formula, space group, case, functional, remark, result
wurtzite AlN, P63mc, "S on N's site next to a vacancy of Al, net spin 3 μB at charge +1 and 2 μB at charge 0", DD-r²SCAN, "the spin is unsure; such barriers missed their lab check, and real ones can be far lower", "ΔE_b for hole capture, q = 0 (classical, from potential energy curves along the configuration coordinate) 0.55 eV; Marcus activation energy for hole capture by the defect in charge state 0 0.50 eV"
polar orthorhombic HfO2, Pca2_1, "Al substituting for Hf, net spin 1 μB at charge 0 and 0 μB at charge -1", r2SCAN meta-GGA, "the same atoms are lower as another defect; such barriers missed their lab check, and real ones can be far lower", "electron capture barrier E_b (classical, CCD, initial charge state q = 0) 1.79 eV"
Si2N2O, Cmc21, "Cu on Si's site, net spin 3 μB at charge 0 and 2 μB at charge -1", r2SCAN meta-GGA, "from an extrapolated curve; such barriers missed their lab check, and real ones can be far lower", "ΔE_b for hole capture, q = -1 (classical, from potential energy curves along the configuration coordinate) 0.08 eV"
4H-SiC, -, "complex formed by Mg substituting for Si and a Si vacancy, on the quasi-cubic site of Si and the quasi-cubic site of Si, net spin 1 μB at charge +1 and 0 μB at charge 0", r2SCAN meta-GGA, "the spin is unsure; may be a broken-symmetry spin state; the same atoms are lower as another defect; such barriers missed their lab check, and real ones can be far lower", "ΔE_b for hole capture, q = 0 (classical, from potential energy curves along the configuration coordinate) 0.03 eV; Marcus activation energy for hole capture by the defect in charge state 0 0.03 eV"